We ran HSE on Y4O (Pm-3m) (remark: doubtful: it includes the strain energy of another functional's geometry) and found that its ΔEf is -1.08 eV per atom. We ran GGA-PBEsol on Co4Pt (Immm) and found that its ΔEf is -0.01 eV per atom. We ran PET-OMAD-S (machine-learned potential) on Rh3MgIn2 (P-3m1) and found that its ΔEf is -0.52 eV per atom. When KAg2PTe4 (I-42m) is calculated with r²SCAN, the ΔEf is -0.26 eV per atom.